Calculations on vanadium at a substitutional site in cubic Al (Fm-3m) with PBEsol + defect scattering theory (remark: it's magnetic in only some functionals) yield a specific residual resistivity (dilute limit) of 7.05 μΩ cm per at.%.
With r2SCAN + defect scattering theory, we obtain for interstitial Fe in CoSi2 (Fm-3m) (remark: not checked against measurements) a specific residual resistivity (dilute limit) of 7.27 μΩ cm per at.%.